Q: What does DD-PBE0 on HSE06 geometries give for La_Hf-Mg_Hf in polar orthorhombic HfO2 [Pca2_1, orthorhombic] (charge 0, spin 1/2, about C1 symmetry, nucleus: Hf with 7 O at 2.05 to 2.22 Å, 2.17 Å from the atom with the most spin) (remark: the electron may be partly the host's own; the isotropic part lacks core polarization)?
A: The Hf-177 isotropic HFCC is -16.2 MHz and the ¹⁷⁷Hf anisotropic hyperfine parameter b (A∥ = a + 2b) is 0.53 MHz.